Compound, Symmetry, Functional, Formation energy [eV per atom]
monoclinic MgRu3Sb3, "Pm, No. 6", r2SCAN+rVV10, -0.09
monoclinic GeWTe3, "P2/m, No. 10", r2SCAN+rVV10, 0.08
hexagonal Ac2PtBiSb, "P-6m2, No. 187", r2SCAN+D4, -1.24
monoclinic In2SnO4, "P21/c, No. 14", r2SCAN+rVV10, -1.73
monoclinic Na2OsF7, "C2/m, No. 12", r2SCAN, -2.37
monoclinic CoMnSe3, "C2/m, No. 12", r2SCAN+rVV10, -0.52
orthorhombic Cs2ZnOF2, "Cmcm, No. 63", r2SCAN, -2.29
monoclinic Al12W5O33, "C2/m, No. 12", r2SCAN, -2.87
monoclinic YBiIrSe5, "C2/m, No. 12", r2SCAN+rVV10, -0.87
rhombohedral Mn2SiC, "R-3m, No. 166", r2SCAN, -0.11
triclinic Sn2NbSiS6, "P1, No. 1", r2SCAN+rVV10, -0.75
hexagonal Ti13Ga3B20, "P-6m2, No. 187", r2SCAN, -1.01
monoclinic ZnScInSe4, "P21/c, No. 14", r2SCAN+rVV10, -1.18
orthorhombic SrGePN3, "Cmc21, No. 36", r2SCAN, -0.79
Zn2MnVN4, I-42m, r2SCAN, -0.53
Cu3NbO4, P63, r2SCAN, -1.40